First-principles data

| Formula | Symmetry | Case | Functional | Remark | Result |
|---|---|---|---|---|---|
| ZnMg₄S₂Se₃ | Imm2 | - | PET-OMat-S (machine-learned potential) | - | volume per atom 24.7 Å3/atom |
| WZn₃N₄ | I4̄2m | - | PET-OMat-S (machine-learned potential) | without LO-TO splitting | top zone-centre optical mode 852 cm^-1 |
| EuB₂ | I4/mmm | - | r2SCAN | not the ground state | ΔH_f 0.68 eV atom⁻¹ |
| NaCaLaBr6 | P3 | on the lattice of NaSrLaBr6 | r2SCAN | - | average nearest-neighbor distance 3.098 angstrom; average Ca-site bond length (9 nearest neighbors) 3.186 angstrom |
| FeC₂ | Immm | - | r2SCAN | - | volume per atom 7.8 Å3/atom |
| LiScSe₂ | R3m | - | LDA+SOC | - | theoretical direct band gap 1.600 eV |
| Cu₇Ir | Fm3̄m | - | PBEsol | without LO-TO splitting | top zone-centre optical mode 271 cm^-1 |
| In₅As₄Sb | I4̄ | strained +3.6% in shear between [001] and [110] | PET-OMat-S (machine-learned potential) | without LO-TO splitting | top zone-centre optical mode 206 cm^-1 |